{"compound": "ordered Ga0.875Al0.125As", "space_group": "F-43m, No. 216", "method": "r²SCAN", "formation energy [eV per atom]": -0.47}